{"formula": "TaMo2(105) surface", "sg": "I4/mmm", "xc": "r²SCAN+rVV10", "WF [eV]": 4.31}
{"formula": "cubic sodium tungsten bronze (NaWO3)", "case": "(310) surface plane", "xc": "r2SCAN", "WF [eV]": 3.87}
{"formula": "Mn5Co6Ge", "sg": "P-3m1", "xc": "r2SCAN", "shear modulus μ [GPa]": 121, "modulus of elasticity [GPa]": 304}
{"formula": "thio-LISICON Li4GeS4", "xc": "HSE06", "computed lowest direct bandgap [eV]": 3.67, "computed SOC-corrected band gap [eV]": 3.60, "expt.": "band gap = 4.13 eV (orthorhombic)"}
{"formula": "Cu2ZnSnTe2Se2", "sg": "C2", "xc": "the study of doping limits (r²SCAN+rVV10, against HSE06's band edges)", "Fermi-level limit for hole doping, measured upward from the top of the valence band [eV]": -0.18, "n-type Fermi-level limit below E_C [eV]": 0.35}
{"formula": "HfV3C", "sg": "Pnma", "xc": "r2SCAN", "average volume per atom [Å³/atom]": 12.8}
{"formula": "TiW2Re(331) surface", "sg": "F-43m", "xc": "r2SCAN", "surface energy per unit area [J/m²]": 3.50}
{"formula": "MgS", "sg": "F-43m", "case": "(110) surface", "xc": "the study of adsorption in HSE06+D4 (starting from r²SCAN's structures)", "HSE06+D4 adsorption energy of oxygen [eV]": 1.53, "HSE06+D4 adsorption energy of sulfur [eV]": 0.60, "E_ads(O) − E_ads(S) (HSE06+D4) [eV]": 0.93}
{"formula": "Al2SiSe(211) surface", "sg": "I-42d", "xc": "r2SCAN", "surface energy per unit area [J/m²]": 0.85}
{"formula": "PrTiN2(101) surface", "sg": "Pmmn", "xc": "r2SCAN", "r2SCAN molecular adsorption energy of NH3 [eV]": -0.93}
{"formula": "Ca3Ir2In2", "sg": "Pbcm", "xc": "r2SCAN", "ρ [g cm⁻³]": 7.15, "decomposition energy (negative if stable) [meV/atom]": 55, "cohesive energy (E_coh) [eV per atom]": 4.13, "total DOS at the Fermi energy [per eV per atom]": 0.44}
{"formula": "Mn13Ge2", "sg": "P-1", "xc": "r²SCAN+rVV10", "bulk modulus [GPa]": 79}
{"formula": "alpha-bismuth oxide", "sg": "P21/c", "xc": "HSE06+D3", "computed lowest direct bandgap [eV]": 3.55, "computed SOC-corrected band gap [eV]": 3.04, "ρ [g cm⁻³]": 9.73, "decomposition energy (negative if stable) [meV/atom]": -57, "expt.": "band gap = 2.85 eV (α, monoclinic), density = 9.37 g/cm³ (bismite); Bi2O3 (β, tetragonal, P-421c): band gap = 2.58 eV"}
{"formula": "Cu8Ti15SnO40", "sg": "P1", "xc": "HSE06", "remark": "the magnetic order is undecided", "magnetic moment per atom [μ_B/atom]": 0.00}
{"formula": "In16PbAs15", "sg": "I-43m", "case": "no spin", "xc": "r²SCAN+rVV10", "average volume per atom [Å³/atom]": 28.7}
{"formula": "Mn3Al4(100) surface", "sg": "Immm", "xc": "r2SCAN", "F adsorption energy (r2SCAN) [eV]": -1.739}
{"formula": "Pd7Se2(113) surface", "sg": "P21/c", "xc": "r²SCAN+rVV10", "WF [eV]": 5.05}
{"formula": "ScTi2N2", "sg": "R-3m", "case": "(01-18) surface", "xc": "r2SCAN", "WF [eV]": 2.92}
{"formula": "FeCoAl2", "sg": "P4/mmm", "xc": "r2SCAN", "bulk modulus [GPa]": 129}
{"formula": "orthorhombic distrontium germanide(010) surface", "xc": "r2SCAN", "ionization potential (semilocal DFT) [eV]": 2.84, "semilocal EA [eV]": 2.16}
{"formula": "Dy4HgSe2", "sg": "I4/mmm", "xc": "r²SCAN+rVV10", "remark": "4f moments left out", "magnetic moment per atom [μ_B/atom]": 0.00}
{"formula": "Mg2CoTa2O8", "sg": "C2/c", "xc": "r²SCAN+U", "ρ [g cm⁻³]": 6.87, "decomposition energy (negative if stable) [meV/atom]": 17}
{"formula": "Ba4Mn3O10", "sg": "Cmce", "case": "interstitial O", "xc": "r²SCAN+U", "E_bind (single O interstitial) [eV]": -0.39, "volume change on inserting one O atom [Å^3]": 9.5, "O-induced change in net cell magnetic moment (one atom added) [μB]": 0.00, "magnitude of ΔV on incorporation of one O atom [Å^3]": 9.5}
{"formula": "VCrAlC", "sg": "P-3m1", "xc": "r2SCAN", "site magnetic moment (max.) [μB]": 1.33, "magnetic polarization J [T]": 0.00, "magnitude of the spin polarization at the Fermi level [%]": 0.00, "energy of the lowest non-ferromagnetic order relative to the ferromagnetic state [meV per magnetic atom]": -120}
{"formula": "BaSr3Sb2O", "sg": "I4mm", "xc": "r²SCAN+rVV10", "formation energy per atom [eV per atom]": -1.86}
{"formula": "TiNi6Zn5", "sg": "Cmmm", "xc": "r2SCAN", "formation energy per atom [eV per atom]": -0.29}
{"formula": "AgMg2GaTe4", "sg": "I-42m", "xc": "HSE06", "computed band gap [eV]": 2.13}
{"formula": "Sc5O7(10-2) surface", "sg": "C2/m", "xc": "r²SCAN+rVV10", "WF [eV]": 2.74}
{"formula": "Al3O3N", "sg": "R-3m", "case": "F at an interstitial site", "xc": "r2SCAN", "F-induced change in net cell magnetic moment (one atom added) [μB]": 1}
{"formula": "LaZrSb", "sg": "I4/mmm", "xc": "r2SCAN", "site magnetic moment (max.) [μB]": 0.21, "magnetic polarization J [T]": 0.00, "magnitude of the spin polarization at the Fermi level [%]": 0.00, "energy of the lowest non-ferromagnetic order relative to the ferromagnetic state [meV per magnetic atom]": -6}
{"formula": "Mn2NbS6", "sg": "C2/m", "xc": "r2SCAN", "shear modulus μ [GPa]": 17, "modulus of elasticity [GPa]": 42}
{"formula": "B2 nickel monosilicide(100) surface", "xc": "BEEF-vdW, on RPBE's structures", "H adsorption energy (BEEF-vdW) [eV]": 0.13, "S adsorption energy (BEEF-vdW) [eV]": -0.62, "BEEF-vdW adsorption energy of H relative to that of S [eV]": 0.75}